Simulation summary

otherwise H-covered Si(001) with a (2×1) reconstruction, reaction SiH2Cl* + H* → SiH2* + HCl(g) (elimination from an adsorbed fragment; the group's Cl leaves with the other site's H, and its Si atom bonds to that site) at neighbouring atoms of two dimers in one row (Ge-SiH2Cl and Ge-H), surface cell area 2.36 nm²
functional: RPBE//r2SCAN+rVV10
remark: not checked against measurements
barrier height with respect to the start of the path: 2.50 eV
reverse reaction barrier relative to the adsorbed product state: 0.91 eV

amorphous SiO2 slab with an areal density of 4.1 OH per nm², etch step (*O)3SiF + H2O(g) → (*O)2SiF(OH) + *OH (H2O breaking the Si-O back bond), starting geometry around one Si atom: Si-F bond of 1.59 Å, Si-O bonds of 1.60, 1.63 and 1.63 Å, in a cell of 1.45 nm²
functional: rev-vdW-DF2//r2SCAN+rVV10
remark: r2SCAN+rVV10 missed its lab check on barriers; one patch of a glass that a learned potential made; one site of one small amorphous model; the reference surface relaxed to a lower form; the surface is metastable, as it has a lower form
E(TS) − E(adsorbed state): 1.36 eV
apparent activation barrier relative to the separated reactants: 0.67 eV
reverse activation energy: 1.79 eV

Si3N4(0001) (beta phase) with surface concentrations of 6.0 × 10¹⁴ F/cm² and 6.0 × 10¹⁴ NH/cm², ligand transfer F* + HCl → Cl* + HF, which hands Cl to a top Si atom (originally bonded to 3 N and 1 F), surface unit cell of 1.50 nm²
functional: HSE06-D3(BJ)//r2SCAN+rVV10
remark: r2SCAN+rVV10 missed its lab check on barriers
E(TS) − E(adsorbed state): 2.18 eV
apparent activation barrier relative to the separated reactants: 1.90 eV
activation energy of the reverse reaction, measured from the adsorbed products: 1.63 eV
overall energy barrier, desorption included (largest energy rise from any state to any later state): 2.18 eV

otherwise adsorbate-free Si(001)-(2×1), reaction SiCl3* → SiCl2* + Cl* (decomposition of an adsorbed fragment; the group's Cl moves to a surface Si atom that is two bonds from its site, and its Si atom bonds to a surface Si atom that is two bonds from its site) at the two atoms of one dimer (Si-SiCl3 and Si-Cl), surface cell area 2.36 nm²
functional: rev-vdW-DF2//r2SCAN+rVV10
remark: r2SCAN+rVV10 missed its lab check on barriers; a state with two lone dangling bonds may have a lower, spin-polarized form
barrier height: 0.78 eV
reverse activation energy: 1.15 eV

Ru(0001) whose terrace holds 1.0 O atoms per nm², etch step *RuO + *O → RuO2(g) (the Ru is an adatom, and takes O from the terrace), surface unit cell of 1.01 nm²
functional: r2SCAN+rVV10
remark: not checked against measurements; a higher saddle may lie on the way; a structure isn't fully relaxed; the saddle may be that of another motion
activation energy barrier: 0.54 eV
activation energy of the reverse reaction, measured from the adsorbed products: 0.08 eV

amorphous Al2O3 with 7.2 OH per 100 Å² of surface, reaction Ru(PhEt)(Et-chd) → Ru(PhEt)* + Et-chd (Ru(PhEt)(Et-chd) = (1-ethyl-1,4-cyclohexadiene)(ethylbenzene)ruthenium), 1.11 nm² surface unit cell
functional: HSE06-D3(BJ)//r2SCAN+rVV10
remark: r2SCAN+rVV10 missed its lab check on barriers; a lower path may exist; from a constrained structure, not a true saddle; one patch of a glass that a learned potential made; the slab has a lower form
surface reaction barrier starting from the adsorbed state: 2.61 eV
ΔETS (vs. separated reactants): 1.25 eV

bare Ge(100), with buckled dimers (p(2×2)), reaction Ge2H6 → GeH2(GeH3)* + H*, 1.28 nm² cell
functional: r2SCAN+rVV10
remark: this method missed its lab check on barriers; a lower path may exist
surface reaction barrier starting from the adsorbed state: 0.45 eV
ΔETS (vs. separated reactants): -0.16 eV

pristine TiN(100), reaction Mo(MeCp)(CO)2(NO) → Mo(MeCp)(CO)2* + NO* (Mo(MeCp)(CO)2(NO) = dicarbonyl(methylcyclopentadienyl)(nitrosyl)molybdenum), 1.16 nm² surface unit cell
functional: rev-vdW-DF2//r2SCAN+rVV10
remark: r2SCAN+rVV10 missed its lab check on barriers; a structure isn't fully relaxed
surface reaction barrier starting from the adsorbed state: 1.66 eV
ΔETS (vs. separated reactants): -0.62 eV